Simulation summary

With r²SCAN+SOC, we obtain for SnPb2SSeTe [Amm2] (remark: doubtful: the cell and its end members may not have kept one structure) an enthalpy of mixing ΔH_mix from the I4mm end members Pb₃SSeTe and Sn₃SSeTe of -4.200 meV/atom.